Within r²SCAN, Ba$_2$N$_5$Zr$_2$ in P4/mmm, tetragonal is found to have an a of 4.184 angstrom, a lattice constant c of 9.084 angstrom, a D$_{calc}$ of 5.505 g/cm^3 and a nearest-neighbor distance averaged over all atoms of 2.290 angstrom. LaYbSe2S in Cmc21 (+2.25% uniaxial strain along [010]) was studied in HSE, where its a equals 3.967 angstrom, its b-axis lattice constant equals 13.18 angstrom, its lattice constant c equals 9.924 angstrom, its D$_{calc}$ equals 6.426 g/cm^3, its nearest-neighbor distance averaged over all atoms equals 2.788 angstrom and its shortest bond length from Se to its first coordination sphere equals 2.729 angstrom. Measurements on Bi2GeTe4 (trigonal, R-3m) find a density of 7.512 g/cm³ (X-ray density). Within r²SCAN, Bi$_2$GeTe$_4$ in I$\bar{4}$m2, tetragonal is found to have an a of 6.204 angstrom, a lattice constant c of 12.22 angstrom, a D$_{calc}$ of 7.068 g/cm^3 and a nearest-neighbor distance averaged over all atoms of 3.045 angstrom. CClN in I4mm, tetragonal (1.5 GPa) was studied in HSE06+D3, where its a equals 4.738 angstrom, its lattice constant c equals 5.548 angstrom, its D$_{calc}$ equals 1.639 g/cm^3 and its nearest-neighbor distance averaged over all atoms equals 1.304 angstrom. Within GGA-PBEsol, AgAuCs$_2$Te$_2$ in P$\bar{6}$m2, hexagonal is found to have an a of 4.729 angstrom, a lattice constant c of 11.08 angstrom, a D$_{calc}$ of 6.392 g/cm^3 and a nearest-neighbor distance averaged over all atoms of 3.116 angstrom. Within r²SCAN, Hf$_4$N$_3$ in C2/m, monoclinic (-1% isotropic strain within the (001) plane) is found to have an a of 10.55 angstrom, a b-axis lattice constant of 3.171 angstrom, a lattice constant c of 5.554 angstrom, a D$_{calc}$ of 13.74 g/cm^3, a nearest-neighbor distance averaged over all atoms of 2.220 angstrom and a shortest bond length from N to its first coordination sphere of 2.208 angstrom. Ag$_4$Se$_8$Sn$_3$ in R$\bar{3}$m, rhombohedral (-1.6% isotropic strain within the (11$\bar{2}$0) plane) was studied in r²SCAN, where its a equals 7.894 angstrom, its lattice constant c equals 20.18 angstrom, its D$_{calc}$ equals 6.388 g/cm^3, its nearest-neighbor distance averaged over all atoms equals 2.656 angstrom, its shortest bond length from Sn to its first coordination sphere equals 2.710 angstrom and its longest Sn bond length in the first coordination shell equals 2.762 angstrom. Within GGA-PBEsol, Co$_2$FeNi in I$\bar{4}$m2, tetragonal is found to have an a of 3.493 angstrom, a lattice constant c of 6.931 angstrom, a D$_{calc}$ of 9.129 g/cm^3 and a nearest-neighbor distance averaged over all atoms of 2.460 angstrom. Within r2SCAN+D3(BJ), triclinic C₆H₁₂AgN₂O₈ in No. 2 (biaxial ε∥ = +1.2%, (001) plane) is found to have an a of 4.719 angstrom, a b-axis lattice constant of 6.504 angstrom, a lattice constant c of 8.983 angstrom, a D$_{calc}$ of 2.180 g/cm^3, a nearest-neighbor distance averaged over all atoms of 1.156 angstrom and a shortest bond length from N to its first coordination sphere of 1.287 angstrom. Mg$_2$MnZr$_2$ in I4/mmm, tetragonal (uniaxially strained by -1% along [110]) was studied in r²SCAN, where its a equals 3.130 angstrom, its lattice constant c equals 20.68 angstrom, its D$_{calc}$ equals 4.690 g/cm^3, its nearest-neighbor distance averaged over all atoms equals 2.863 angstrom, its shortest bond length from Zr to its first coordination sphere equals 2.684 angstrom and its longest Zr bond length in the first coordination shell equals 2.733 angstrom. GaAlSe2 in I4/mcm (+0.5% biaxial strain in the (001) plane) was studied in HSE, where its a equals 7.854 angstrom, its lattice constant c equals 6.198 angstrom, its D$_{calc}$ equals 4.424 g/cm^3, its nearest-neighbor distance averaged over all atoms equals 2.577 angstrom, its shortest bond length from Al to its first coordination sphere equals 2.402 angstrom and its longest Al bond length in the first coordination shell equals 2.402 angstrom. Mo$_3$S$_7$SeV in Cm, monoclinic was studied in r2SCAN+D3(BJ), where its a equals 25.07 angstrom, its b-axis lattice constant equals 3.187 angstrom, its lattice constant c equals 5.525 angstrom, its D$_{calc}$ equals 4.952 g/cm^3, its nearest-neighbor distance averaged over all atoms equals 2.386 angstrom and its β (conventional cell) equals 102.6 degrees. In the lab, FOTi (rutile, P42/mnm) shows a density of 4.22 g/cm³ (X-ray density, X-ray cell). Within r²SCAN, FOTi in P4$_1$2$_1$2, tetragonal is found to have an a of 4.833 angstrom, a lattice constant c of 5.892 angstrom, a D$_{calc}$ of 3.999 g/cm^3 and a nearest-neighbor distance averaged over all atoms of 1.930 angstrom. Within r²SCAN, IrO$_3$ in R$\bar{3}$c, rhombohedral is found to have an a of 4.826 angstrom, a lattice constant c of 12.78 angstrom, a D$_{calc}$ of 9.282 g/cm^3, a nearest-neighbor distance averaged over all atoms of 1.916 angstrom, a shortest bond length from O to its first coordination sphere of 1.916 angstrom and a longest O bond length in the first coordination shell of 1.916 angstrom. Within HSE, KLi$_4$Rb$_3$Te$_4$ in I4mm, tetragonal (-1% isotropic strain within the (001) plane) is found to have an a of 6.884 angstrom, a lattice constant c of 15.97 angstrom, a D$_{calc}$ of 3.659 g/cm^3, a nearest-neighbor distance averaged over all atoms of 3.111 angstrom, a shortest bond length from Rb to its first coordination sphere of 3.634 angstrom and a longest Rb bond length in the first coordination shell of 3.794 angstrom. Ca$_2$O$_4$Ru in Cmce, orthorhombic (16 GPa) was studied in r²SCAN, where its a equals 12.28 angstrom, its b-axis lattice constant equals 5.113 angstrom, its lattice constant c equals 5.115 angstrom, its D$_{calc}$ equals 5.070 g/cm^3, its nearest-neighbor distance averaged over all atoms equals 2.019 angstrom and its shortest bond length from O to its first coordination sphere equals 1.885 angstrom.